When fluorite-type Al₂Cu (Fm3̄m) (at 20 GPa) is calculated with EAM (force field), the lowest optical phonon at the zone centre (negative if imaginary) is 286.4 cm⁻¹.
When W₂MoSi₆ (C222) is calculated with DFT-PBEsol, the lowest optical phonon at the zone centre (negative if imaginary) is 156.2 cm⁻¹.